DFT results

crystal & system & method & remark & result \\
\hline
Ge(100)-(2×1), with one Br on each dimer atom & etch step (*Ge)GeBr3 + HBr(g) → *GeH + GeBr4(g) (HBr breaking the last Ge-Ge back bond; once the site has reacted with 2 HBr), 1.28 nm² cell & RPBE//r²SCAN+rVV10 & r2SCAN+rVV10 missed its lab check on barriers; a barrierless path may exist; a higher saddle may lie on the way; includes the strain of a crowded layer; the saddle covers only a later part of the step & activation barrier relative to the adsorbed reactants -0.38 eV; transition-state energy relative to the separated reactants -0.31 eV; effective barrier (largest energy rise from an earlier to a later state along the pathway, including desorption) 0.07 eV \\
β-Si$_3$N$_4$(0001) terminated with 6.0 NH$_2$ and 6.0 NH groups per nm² & reaction N-SiH2(NEt2)* + NH2 → N-SiH2(NH2)* + NEt2 (ligand's substitution by a radical; following N-H* + SiH2(NEt2)2 → N-SiH2(NEt2)* + HNEt2; the grafted Si is bonded to one NH of the surface), in-plane supercell area 1.50 nm² & RPBE//r²SCAN+rVV10 & not checked against measurements & activation barrier from the start of the path 0.45 eV; transition-state energy relative to the separated reactants 0.45 eV; reverse reaction barrier relative to the adsorbed product state 1.07 eV; overall reaction barrier, maximum energy rise from any state to a subsequent state, including product desorption 0.45 eV \\
fluorinated wz-ZnO(10-10), 11.9 F nm⁻² & ligand transfer F* + CF3COOH → CF3COO* + HF, which hands CF3COO to a top Zn atom (originally bonded to 4 F and 1 O), 1.34 nm² slab cell & RPBE//r²SCAN+rVV10 & r2SCAN+rVV10 missed its lab check on barriers; a lower path may exist; the barrier may be largely the molecule's release from another site; the saddle may be that of another motion; the surface is metastable, as it has a lower form & activation barrier relative to the adsorbed state 0.67 eV; transition-state energy relative to the separated reactants 0.72 eV; activation energy of the reverse reaction, measured from the adsorbed products 0.58 eV \\
H-covered InN(0001) & reaction SiH2(g) + H* → SiH3* (insertion in a surface bond) at a surface In atom, H on three top atoms in four, 1.30 nm² cell & r²SCAN+rVV10 & not checked against measurements; no saddle was found; the barrier from the intact adsorbed state is unknown & activation barrier from the start of the path 0.00 eV \\
α-cristobalite SiO2(101) with 4.9 single silanols per nm² & reaction O-Sn(OMe)3* + NH3 → O-Sn(NH2)(OMe)2* + MeOH (co-reactant's ligand exchange; following O-H* + Sn(OMe)4 → O-Sn(OMe)3* + MeOH; the grafted Sn is bonded to one O and one OH of the surface), 1.63 nm² cell & HSE06-D3(BJ)//r²SCAN+rVV10 with a ωB97M-V cluster correction & r2SCAN+rVV10 missed its lab check on barriers & energy barrier relative to the adsorbed reactants 0.79 eV; transition-state energy relative to the separated reactants -0.33 eV; reverse barrier height measured from the adsorbed product state 0.13 eV; effective barrier with desorption included (largest climb from any state to a later one along the reaction path) 1.55 eV \\
hydroxylated In$_2$O$_3$ (bixbyite) (111), 3.4 bridging OH/nm^2 & reaction O-Sn(tBu)(NMe2)2* + H2O → O-Sn(tBu)(NMe2)(OH)* + HNMe2 (co-reactant's ligand exchange; following O-H* + Sn(tBu)(NMe2)3 → O-Sn(tBu)(NMe2)2* + HNMe2; the grafted Sn is bonded to one O of the surface), in-plane supercell area 1.78 nm² & HSE06-D3(BJ)//r²SCAN+rVV10 & r2SCAN+rVV10 missed its lab check on barriers; a higher saddle may lie on the way & activation barrier relative to the adsorbed state 1.23 eV; transition-state energy relative to the separated reactants 0.48 eV; reverse reaction barrier relative to the adsorbed product state 0.56 eV \\
otherwise H-covered diamond(001)-2×1 & reaction SiH3* → SiH2* + H* (decomposition of an adsorbed fragment; the group's H moves to a surface C atom that is bonded to its site) at the two atoms of one dimer (C-SiH3 and bare C), in-plane supercell area 1.01 nm² & HSE06-D3(BJ)//r²SCAN+rVV10 & r2SCAN+rVV10 missed its lab check on barriers & energy barrier 0.97 eV; E$_a$,rev 1.63 eV \\
LaF$_3$(0001) facet & ligand transfer F* + SnCl4 → Cl* + SnFCl3, which hands Cl to a top La atom (originally bonded to 9 F), 1.33 nm² slab cell & RPBE//r²SCAN+rVV10 & r2SCAN+rVV10 missed its lab check on barriers; a lower path may exist & activation barrier relative to the adsorbed state 1.31 eV; transition-state energy relative to the separated reactants 1.53 eV; activation energy of the reverse reaction, measured from the adsorbed products 0.91 eV; overall activation energy with desorption included, taken as the largest climb from any state to a later one 1.53 eV \\